When 2H-phase WS2 (P63/mmc) with 2% V-for-W substitution (dopant concentration 3.7×10²⁰ cm⁻³) (layered bulk, periodic dopants (q = 0), undoped r2SCAN+rVV10 cell, w/o SOC) is calculated with r²SCAN on r²SCAN+rVV10 geometries (remark: not checked against measurements), the zone-folding-corrected Fermi velocity ratio vF(doped)/vF(undoped band) is 0.97, the spectral weight retained by the unfolded band at EF is 86 %, the fraction of the band's weight on vanadium at the Fermi surface is 8.2 % and the pre-doping band weight on the replaced atom at EF is 1.3 %.
When heavily doped InGaZnO4 (R3m) in which 3.1×10²¹ sulfur atoms per cm³ replace 6.25% of the oxygen atoms (crystal with Ga and Zn in separate layers, periodic array of neutral dopants, site beside 1 Ga and 3 Zn, at the undoped r2SCAN lattice, site symmetry 3m, no spin-orbit coupling) is calculated with TASK on r²SCAN geometries (remark: not checked against measurements; another form is close in energy, and other methods may prefer it), the conduction band velocity renormalization v/v_undoped at the nominal Fermi level for one electron per dopant (corrected for Brillouin-zone folding) is 1, the Bloch spectral weight of the unfolded CB where EF would lie if each dopant donated one electron is 91 %, the S-projected weight of the conduction band at the EF expected for one electron per dopant is 2.4 % and the CB weight on replaced host atom (undoped, at EF for n = N_dopant) is 2.4 %.
We ran r²SCAN on ZnO (space group P63mc) with 2.08% Ti occupancy of the Zn sites (8.8×10²⁰ Ti atoms per cm³) (periodically repeated neutral dopants, lattice constants fixed at the undoped r2SCAN values, no SOC) (remark: not checked against measurements) and found that its zone-folding-corrected Fermi velocity ratio vF(doped)/vF(undoped band) is 0.97, its spectral weight retained by the unfolded band at EF is 95 %, its fraction of the band's weight on titanium at the Fermi surface is 2.4 % and its pre-doping band weight on the replaced atom at EF is 0.9 %.
When SiGe (space group F-43m) doped with 8.7×10²⁰ cm⁻³ In occupying 3.7% of the Si sublattice (ordered alloy, periodically repeated neutral dopants, lattice constants fixed at the undoped r2SCAN values, no SOC) is calculated with TASK on r²SCAN geometries (remark: not checked against measurements), the zone-folding-corrected Fermi velocity ratio vF(doped)/vF(undoped band) is 0.96, the spectral weight retained by the unfolded band at EF is 75 %, the fraction of the band's weight on indium at the Fermi surface is 9.1 % and the pre-doping band weight on the replaced atom at EF is 1.5 %.
We ran TASK on r²SCAN geometries on SnO2:Si (P42/mnm, 3.12% of Sn sites, [Si] = 8.6×10²⁰ cm⁻³) (periodically repeated neutral dopants, lattice constants fixed at the undoped r2SCAN values, no SOC) (remark: not checked against measurements) and found that its conduction band velocity renormalization v/v_undoped at the nominal Fermi level for one electron per dopant (corrected for Brillouin-zone folding) is 0.99, its Bloch spectral weight of the unfolded CB where EF would lie if each dopant donated one electron is 98 %, its Si-projected weight of the conduction band at the EF expected for one electron per dopant is 0.6 % and its CB weight on replaced host atom (undoped, at EF for n = N_dopant) is 1.7 %.
When InGaZnO4 (R3m) with Sn on 6.25% of the Ga sites (7.7×10²⁰ cm⁻³) (crystal with Ga and Zn in separate layers, periodic array of neutral dopants, at the undoped r2SCAN lattice, no spin-orbit coupling) is calculated with r²SCAN (remark: not checked against measurements), the zone-folding-corrected Fermi velocity ratio vF(doped)/vF(undoped band) is 1, the spectral weight retained by the unfolded band at EF is 93 %, the fraction of the band's weight on tin at the Fermi surface is 4.6 % and the pre-doping band weight on the replaced atom at EF is 1.0 %.
We ran HSE06 on r²SCAN geometries on In2O3 (Ia-3) with Cl on 2.08% of the O sites (9.5×10²⁰ cm⁻³) (periodic array of neutral dopants, at the undoped r2SCAN lattice, no spin-orbit coupling) (remark: not checked against measurements) and found that its zone-folding-corrected Fermi velocity ratio vF(doped)/vF(undoped band) is 1.01, its spectral weight retained by the unfolded band at EF is 98 %, its fraction of the band's weight on chlorine at the Fermi surface is 1.0 % and its pre-doping band weight on the replaced atom at EF is 1.0 %.
When heavily doped InGaZnO4 (R3m) in which 1.4×10²¹ silicon atoms per cm³ replace 11.1% of the gallium atoms (layered Ga/Zn ordering, periodically repeated neutral impurities, r2SCAN lattice of the pure host crystal, spin-orbit coupling not included) is calculated with LAK on r²SCAN geometries (remark: not checked against measurements), the zone-folding-corrected Fermi velocity ratio vF(doped)/vF(undoped band) is 0.99, the spectral weight retained by the unfolded band at EF is 98 %, the fraction of the band's weight on silicon at the Fermi surface is 0.9 % and the pre-doping band weight on the replaced atom at EF is 1.9 %.
When SiGe (space group F-43m) doped with 8.7×10²⁰ cm⁻³ Bi occupying 3.7% of the Si sublattice (ordered alloy, periodically repeated neutral dopants, lattice constants fixed at the undoped r2SCAN values, no SOC) is calculated with TASK on r²SCAN geometries (remark: not checked against measurements), the zone-folding-corrected Fermi velocity ratio vF(doped)/vF(undoped band) is 0.95, the spectral weight retained by the unfolded band at EF is 93 %, the fraction of the band's weight on bismuth at the Fermi surface is 4.9 % and the pre-doping band weight on the replaced atom at EF is 1.7 %.
We ran r²SCAN on heavily bismuth-doped InP (F-43m, 1.2×10²¹ dopant atoms/cm³ on 6.25% of the phosphorus sites) (neutral dopants in a periodic supercell, lattice constants fixed at the undoped r2SCAN+rVV10 values, without SOC) (remark: not checked against measurements) and found that its conduction band velocity renormalization v/v_undoped at the nominal Fermi level for one electron per dopant (corrected for Brillouin-zone folding) is 1.02, its Bloch spectral weight of the unfolded CB where EF would lie if each dopant donated one electron is 87 %, its Bi-projected weight of the conduction band at the EF expected for one electron per dopant is 1.2 % and its CB weight on replaced host atom (undoped, at EF for n = N_dopant) is 2.6 %.
We ran LAK on r²SCAN geometries on InGaZnO4 (R3m) with Al on 11.1% of the Ga sites (1.4×10²¹ cm⁻³) (crystal with Ga and Zn in separate layers, periodic array of neutral dopants, at the undoped r2SCAN lattice, no spin-orbit coupling) (remark: not checked against measurements) and found that its conduction band velocity renormalization v/v_undoped at the nominal Fermi level for one electron per dopant (corrected for Brillouin-zone folding) is 0.99, its Bloch spectral weight of the unfolded CB where EF would lie if each dopant donated one electron is 99 %, its Al-projected weight of the conduction band at the EF expected for one electron per dopant is 0.6 % and its CB weight on replaced host atom (undoped, at EF for n = N_dopant) is 1.9 %.
We ran LAK on r²SCAN geometries on β-Ga2O3 (C2/m) with Al on 8.33% of the Ga sites (3.2×10²¹ cm⁻³) (periodic array of neutral dopants, site beside 6 O, at the undoped r2SCAN lattice, site symmetry m, no spin-orbit coupling) (remark: not checked against measurements; another form is close in energy, and other methods may prefer it) and found that its conduction band velocity renormalization v/v_undoped at the nominal Fermi level for one electron per dopant (corrected for Brillouin-zone folding) is 0.98, its Bloch spectral weight of the unfolded CB where EF would lie if each dopant donated one electron is 98 %, its Al-projected weight of the conduction band at the EF expected for one electron per dopant is 1.1 % and its CB weight on replaced host atom (undoped, at EF for n = N_dopant) is 4.0 %.